Au solute at the Σ11 (332)/[11̄0] symmetrical tilt grain boundary of bcc Mo (Mo substitutional site, 1.9 Å off the boundary plane, 1 solute/0.93 nm²) was studied in DFT (r2SCAN) (remark: this method missed its lab check), where its segregation energy relative to a substitutional site in bulk Mo (negative = favorable segregation) equals -1.10 eV.